At the DFT-PBEsol level, the (001) Pd$_{8}$InGa$_{2}$ surface in Immm (6.1 Å thick layer) shows an E$_{surf}$ of 1.69 J/m2. According to N12, the (101) FeCo$_{4}$Ga$_{5}$ surface in P4/mmm (11.1 Å thick layer) (remark: doubtful: it includes the strain energy of another functional's geometry) has an E$_{surf}$ of 2.52 J/m2. At the hybrid DFT (HSE06) level, the (001) Ca$_{3}$Pd$_{4}$Bi$_{2}$ surface in C2/m (8.9 Å thick layer) (remark: doubtful: it includes the strain energy of another functional's geometry) shows an E$_{surf}$ of 0.74 J/m2. At the rev-vdW-DF2 level, the (100) PtPd$_{4}$Bi surface in C2/m (9.3 Å thick layer) (remark: doubtful: it includes the strain energy of another functional's geometry) shows an E$_{surf}$ of 1.17 J/m2. According to GAM, the (010) MgSc$_{5}$Se$_{6}$ surface in C2/m (11.5 Å thick layer) (remark: doubtful: it includes the strain energy of another functional's geometry) has an E$_{surf}$ of 0.62 J/m2. At the DFT (r2SCAN) level, the (110) surface of Ca2AuGa in P4/mmm (7.6 Å film) shows an E$_{surf}$ of 0.76 J/m2. According to mBEEF, the (110) surface of RbAuC2 in P4/mmm (15.8 Å film) (remark: doubtful: it includes the strain energy of another functional's geometry) has an E$_{surf}$ of 0.16 J/m2. At the DFT-PBEsol level, the (001) AuAgSn$_{2}$ surface in P2$_{1}$/m (14.1 Å thick layer) shows an E$_{surf}$ of 0.54 J/m2. At the N12 level, the (10$\bar{1}$0) In$_{6}$N$_{3}$PAs$_{2}$ surface in P31m (5.8 Å thick layer) (remark: doubtful: it includes the strain energy of another functional's geometry) shows an E$_{surf}$ of 0.38 J/m2. At the DFT (LDA) level, the (100) Ba$_{2}$Bi$_{2}$S$_{5}$ surface in C2/m (11.8 Å thick layer) (remark: doubtful: it includes the strain energy of another functional's geometry) shows an E$_{surf}$ of 0.40 J/m2. At the HSE12 level, the (11$\bar{2}$0) Au$_{4}$In$_{2}$Sb surface in R$\bar{3}$m (5.4 Å thick layer) (remark: doubtful: it includes the strain energy of another functional's geometry) shows an E$_{surf}$ of 0.51 J/m2. At the EAM (force field) level, the (001) surface of WPt3 in Pmmn (9.7 Å film) shows an E$_{surf}$ of 1.97 J/m2. According to AM05, the (001) Ti$_{2}$NbIn surface in Cmcm (7.1 Å thick layer) (remark: doubtful: it includes the strain energy of another functional's geometry) has an E$_{surf}$ of 2.07 J/m2. According to MS-B86bl, the (110) TiTaNbIr surface in F$\bar{4}$3m (13.4 Å thick layer) (remark: doubtful: it includes the strain energy of another functional's geometry) has an E$_{surf}$ of 2.52 J/m2. At the HSE12 level, the (100) surface of Pd5Au in C2/m (9.0 Å film) (remark: doubtful: it includes the strain energy of another functional's geometry) shows an E$_{surf}$ of 1.23 J/m2. At the MACE-MPA-0 (machine-learned potential) level, the (010) Ti$_{3}$Mo$_{2}$Pt surface in Cmmm (6.6 Å thick layer) shows an E$_{surf}$ of 1.94 J/m2. At the DFT (r2SCAN) level, the (11-20) surface of Ti2PtCuAl2 in P-6m2 (8.7 Å film) shows an E$_{surf}$ of 1.90 J/m2. At the DFT (r2SCAN) level, the (100) surface of RbSrCl3 in Pnma (7.9 Å film) shows an E$_{surf}$ of 0.29 J/m2. At the SOGGA level, the (11$\bar{2}$0) Cr$_{2}$HfVN$_{4}$ surface in R3m (7.6 Å thick layer) (remark: doubtful: it includes the strain energy of another functional's geometry) shows an E$_{surf}$ of 2.48 J/m2. At the DFT-PBEsol level, the (10$\bar{1}$0) Ba$_{7}$Sr$_{4}$Ca surface in P$\bar{3}$m1 (11.7 Å thick layer) shows an E$_{surf}$ of 0.45 J/m2. At the hybrid DFT (HSE06) level, the (010) SrNiF$_{4}$ surface in Cmc2$_{1}$ (7.2 Å thick layer) (remark: not the ground state) shows an E$_{surf}$ of 0.36 J/m2. According to rev-vdW-DF2, the (101) Sc$_{5}$Si$_{3}$ surface in I4/mcm (11.9 Å thick layer) (remark: doubtful: it includes the strain energy of another functional's geometry) has an E$_{surf}$ of 1.49 J/m2. At the mBEEF level, the (11-20) surface of CsRbCd2P2 in P-3m1 (4.4 Å film) (remark: doubtful: it includes the strain energy of another functional's geometry) shows an E$_{surf}$ of 0.29 J/m2. At the PET-OMat-S (machine-learned potential) level, the (110) Mg$_{2}$NbIr surface in F$\bar{4}$3m (4.5 Å thick layer) shows an E$_{surf}$ of 1.36 J/m2.